Simulation summary

the reactant complex of the gas-phase protolysis Ta(NH2)3F2 + NH3 → Ta(NH2)4F + HF, singlet
functional: r2SCAN-D4//ωB97X-D3(BJ)
remark: not checked against measurements
relative enthalpy ΔH at 298 K (isolated reactants taken as zero): -62.1 kJ mol⁻¹